| formula | system | theory | remark | result |
|---|---|---|---|---|
| unsupported 6-cation-layer (001) slab cleaved from ferroelectric o-ZrO2 (Pca21) | polar axis c, in-plane lattice relaxed, with areas as cut, with 1 × (OH⁻ added on the positive face and H⁺ added on the negative face) per 27 Å² cell | one-shot HSE06 on r2SCAN+rVV10 orbitals and geometries | not checked against measurements; sensitive to the arrangement of H; the k-mesh can miss a band edge | electron affinity (from the bulk band edge, polarization's positive face) 1.85 eV; electron affinity (from the bulk band edge, polarization's negative face) 1.84 eV |
| unsupported 5-cation-layer HfO2 (111) slab cleaved from the centrosymmetric orthorhombic Pbcn phase | pristine surface, indexed using lattice parameters 4.9, 5.7 and 5.2 Å | r2SCAN+rVV10 | not checked against measurements; the k-mesh can miss a band edge | electron affinity (from the bulk band edge, mean of both faces) 2.48 eV |